| formula | space group | method | average v$_{F}$ [10⁵ m/s] |
|---|---|---|---|
| titanium selenide (TiSe) | P-6m2, no. 187 | r2SCAN+rVV10 | 2.448 |